First-principles data

RPBE ΔSCF on r2SCAN+rVV10 geometries gives an N atom (bonded to 2 C and Si) of intact adsorbed SiH3(NiPr2) on TaN(100) (cubic, clean, distorted) (surface coverage 0.65 nm⁻²) (remark: not checked against measurements; the thin slab distorts; the surface is metastable, as it has a lower form; the slab is probably too thin, so it may be 0.4 eV off; at best metastable, as a reacted form is lower; the hole is probably overscreened in this small cell) a core-level N 1s binding-energy shift (relative to N bonded to 2 C and Si in gaseous SiH3(NiPr2), after adding the adsorbate-free surface's work function) of -1.36 eV.
r2SCAN ΔSCF on HSE06 geometries predicts that an N atom (bonded to 2 Ga at 1.87 to 1.98 Å and 2 Al at 1.92 to 1.94 Å; 3.3 Å from the defect's centre; 4.1 Å into the Al0.25Ga0.75N from the interface at the Ga face (0001) of Al0.25Ga0.75N) at an N vacancy (charge +3; 4.0 Å into the Al0.25Ga0.75N from the interface at the Ga face (0001) of Al0.25Ga0.75N) in a stack of Al2O3 on Al0.25Ga0.75N(0001) (remark: atoms' shifts narrowly missed their lab check; one small model of the interface; the glass has partly ordered) has a core-level N 1s binding-energy shift (relative to the same atom without the defect) of 1.37 eV.
HSE06 ΔSCF on r2SCAN+rVV10 geometries gives an N atom (bonded to N and O) of intact adsorbed N2O on amorphous HfO2 with 6.7 F atoms/nm² (surface coverage 0.84 nm⁻²) (remark: not checked against measurements; one small patch, and a learned potential made the glass; the surface is metastable, as it has a lower form; less sure, as electrons probably drifted into a level that the hole pulls down) a core-level N 1s binding-energy shift (relative to N bonded to N and O in gaseous N2O) of -0.50 eV.
HSE06 ΔSCF predicts that an N atom (bonded to 3 Ga at 1.93 to 1.95 Å and 1 Ge at 2.03 Å; bonded to the added Ge; 1.6 Å into the GaN from the interface at the Ga face (0001) of GaN) at a Ga dangling bond (backed by three N) with Ge in place of the Ga (charge 0; 0.6 Å into the GaN from the interface at the Ga face (0001) of GaN) in a stack of Al2SiO5/GaN(0001) (remark: atoms' shifts narrowly missed their lab check; one small model of the interface) has a core-level N 1s binding-energy shift (relative to the same atom without the defect) of -0.01 eV.
PBEsol ΔSCF on HSE06 geometries gives an N atom (bonded to 4 Ga at 1.86 to 2.01 Å; 3.2 Å from the defect's centre; 3.5 Å into the GaN from the interface at the N face (000-1) of GaN) at an N vacancy (charge +3; 3.6 Å into the GaN from the interface at the N face (000-1) of GaN) in a stack of Al0.25Ga0.75N grown pseudomorphically on GaN(0001) (remark: atoms' shifts narrowly missed their lab check; one small model of the interface; the alloy is an ordered stand-in) a core-level N 1s binding-energy shift (relative to the mean line inside the GaN without the defect) of 1.11 eV, an initial-state part of the N 1s shift (relative to the mean line inside the GaN without the defect) of 1.26 eV and a final-state (screening) part of the N 1s shift (relative to the mean line inside the GaN without the defect) of -0.15 eV.
PBEsol ΔSCF on r2SCAN+rVV10 geometries predicts that an N atom (bonded to H and 2 C, and to Mo of the surface) of intact adsorbed HNEt2 on clean Mo(110) surface (surface coverage 0.89 nm⁻²) (remark: not checked against measurements) has a core-level N 1s binding-energy shift (relative to N bonded to H and 2 C in gaseous HNEt2, after adding the adsorbate-free surface's work function) of 0.07 eV.
r2SCAN ΔSCF on r2SCAN+rVV10 geometries predicts that an N atom (in C8H25HfN4; bonded to H, 2 C and Hf) of reacted Hf(NMe2)4 (split into C6H18HfN3 (on O) and C2H7N (with H from the slab, with no bond to the surface)) on AlN(10-10) surface with every topmost Al capped by one OH and every topmost N by one H (surface coverage 1.08 nm⁻²) (remark: not checked against measurements; the surface is metastable, as it has a lower form; other products may be lower) has a core-level N 1s binding-energy shift (relative to N bonded to 2 C and Hf in gaseous Hf(NMe2)4) of 1.23 eV, an initial-state part of the N 1s shift (relative to N bonded to 2 C and Hf in gaseous Hf(NMe2)4) of 1.53 eV and a final-state (screening) part of the N 1s shift (relative to N bonded to 2 C and Hf in gaseous Hf(NMe2)4) of -0.30 eV.
PBEsol ΔSCF on r2SCAN+rVV10 geometries gives an N atom (bonded to 2 C and Si, and to Si of the surface; N-C 1.49 to 1.51 Å, N-Si 2.13 Å, N-surface Si 1.81 Å) of intact adsorbed SiH2(NEt2)2 on bare β-Si3N4(0001) (coverage 0.67 per nm²) (remark: not checked against measurements; the surface is metastable, as it has a lower form; partly dissociated, with a bond stretched by over 18%; at best metastable, as a reacted form is lower) a core-level N 1s binding-energy shift (relative to N bonded to 2 C and Si in gaseous SiH2(NEt2)2) of 1.12 eV.
PBEsol ΔSCF on HSE06 geometries predicts that an N atom (bonded to 3 Si at 1.71 to 1.77 Å; 5.1 Å from the defect's centre; 3.9 Å into the amorphous Si3N4 from the interface at the metal face (0001) of Al0.25Ga0.75N) at an N vacancy (charge +1; 1.2 Å into the amorphous Si3N4 from the interface at the metal face (0001) of Al0.25Ga0.75N) in a stack of Al0.25Ga0.75N/Si3N4 heterostructure formed on the polar surfaces of Al0.25Ga0.75N (remark: atoms' shifts narrowly missed their lab check; one small model of the interface) has a core-level N 1s binding-energy shift (relative to the same atom without the defect) of 0.29 eV, an initial-state part of the N 1s shift (relative to the same atom without the defect) of 0.31 eV and a final-state (screening) part of the N 1s shift (relative to the same atom without the defect) of -0.02 eV.
PBEsol ΔSCF on r2SCAN geometries gives N_C–Mg_C in cubic diamond (C) (charge -1, atom: N with 3 C at 1.48 Å and 1 Mg at 1.81 Å, part of the defect) (remark: such values missed their lab check; one k-point can split like atoms by about 0.3 eV) a core-level N 1s binding-energy shift (relative to N on C's site at charge +1) of -3.75 eV.
r2SCAN ΔSCF predicts that N_C–Mg_Si in 4H-SiC (4H polytype, charge -1, on the Si site with 4 C at 1.88 to 1.89 Å and the C site with 4 Si at 1.88 to 1.90 Å, atom: N with 3 Si at 1.82 Å and 1 Mg at 2.09 Å, part of the defect) (remark: such values missed their lab check) has a core-level N 1s binding-energy shift (relative to N on C's site at charge +1) of -1.65 eV, an initial-state part of the N 1s shift (relative to N on C's site at charge +1) of -1.89 eV and a final-state (screening) part of the N 1s shift (relative to N on C's site at charge +1) of 0.24 eV.
HSE06 ΔSCF on r2SCAN+rVV10 geometries predicts that an N atom (bonded to 2 C and Hf; N-C 1.44 to 1.46 Å, N-Hf 2.03 Å) of intact adsorbed HfCp(NMe2)3 on amorphous SiO2 with 4.1 F per nm² (coverage 0.69 per nm²) (remark: not checked against measurements; one small patch, and a learned potential made the glass; the surface is metastable, as it has a lower form) has a core-level N 1s binding-energy shift (relative to N bonded to 2 C and Hf in gaseous HfCp(NMe2)3, a mean over 3 such atoms) of 0.69 eV.